Computed values

r²SCAN predicts that MnRh5In4 in P4/mmm has an avg. Bader vol. (Mn) of 11.0 Å³, an avg. Bader vol. (Rh) of 18.0 Å³ and an avg. Bader vol. (In) of 14.7 Å³.
r²SCAN predicts that SrMg3Ag2 in C2/m, #12 has an avg. Bader vol. (Sr) of 22.8 Å³, an avg. Bader vol. (Mg) of 10.9 Å³ and an avg. Bader vol. (Ag) of 47.0 Å³.
r²SCAN gives tricobalt tetrasulfide in C2/m, #12 an avg. Bader vol. (Co) of 9.9 Å³ and an avg. Bader vol. (S) of 16.4 Å³.
r²SCAN predicts that La2ScPt2 in P4/mbm, #127 has an avg. Bader vol. (La) of 22.5 Å³, an avg. Bader vol. (Sc) of 18.9 Å³ and an avg. Bader vol. (Pt) of 30.3 Å³.
r²SCAN predicts that Ca2Au5Al2 in P4/mmm, #123 has an avg. Bader vol. (Ca) of 13.4 Å³, an avg. Bader vol. (Au) of 26.6 Å³ and an avg. Bader vol. (Al) of 11.5 Å³.
r²SCAN predicts that Sr14Nb6O29 in P1, #1 has an avg. Bader vol. (Sr) of 17.2 Å³, an avg. Bader vol. (Nb) of 9.9 Å³ and an avg. Bader vol. (O) of 16.1 Å³.
r²SCAN predicts that BaAu4 in C2/m, #12 has an avg. Bader vol. (Ba) of 25.6 Å³ and an avg. Bader vol. (Au) of 24.3 Å³.
r²SCAN predicts that Mg2Au4InSn in R-3m, #166 has an avg. Bader vol. (Mg) of 6.0 Å³, an avg. Bader vol. (Au) of 25.8 Å³, an avg. Bader vol. (In) of 17.1 Å³ and an avg. Bader vol. (Sn) of 19.9 Å³.
r²SCAN predicts that NaBaNiH3 in P63/mmc, #194 has an avg. Bader vol. (Na) of 9.3 Å³, an avg. Bader vol. (Ba) of 27.3 Å³, an avg. Bader vol. (Ni) of 17.8 Å³ and an avg. Bader vol. (H) of 10.7 Å³.
r²SCAN predicts that Pt2Ag2B in P4/mbm, #127 has an avg. Bader vol. (Pt) of 17.8 Å³, an avg. Bader vol. (Ag) of 16.8 Å³ and an avg. Bader vol. (B) of 7.5 Å³.
r²SCAN predicts that Nb5Ga2Ge in I4/mcm has an avg. Bader vol. (Nb) of 16.4 Å³, an avg. Bader vol. (Ga) of 16.5 Å³ and an avg. Bader vol. (Ge) of 19.8 Å³.
r²SCAN predicts that YAu4Al2 in Pnma, #62 has an avg. Bader vol. (Y) of 14.8 Å³, an avg. Bader vol. (Au) of 25.6 Å³ and an avg. Bader vol. (Al) of 7.2 Å³.
r²SCAN gives Ca2NiCu3Ge4 in P-4m2, #115 an avg. Bader vol. (Ca) of 13.5 Å³, an avg. Bader vol. (Ni) of 15.2 Å³, an avg. Bader vol. (Cu) of 15.7 Å³ and an avg. Bader vol. (Ge) of 20.2 Å³.
r2SCAN+U+rVV10 gives Tl3Mn2SnCl9 in P-3m1, #164 an avg. Bader vol. (Tl) of 33.8 Å³, an avg. Bader vol. (Mn) of 10.8 Å³, an avg. Bader vol. (Sn) of 20.6 Å³ and an avg. Bader vol. (Cl) of 29.8 Å³.
r²SCAN predicts that BiCmS3 in Pnma, #62 has an avg. Bader vol. (Bi) of 22.6 Å³, a Bader basin volume averaged over Cm sites of 19.5 Å³ and an avg. Bader vol. (S) of 26.5 Å³.
r2SCAN+rVV10 gives manganese disulfide in C2/m, #12 an avg. Bader vol. (Mn) of 8.8 Å³ and an avg. Bader vol. (S) of 23.3 Å³.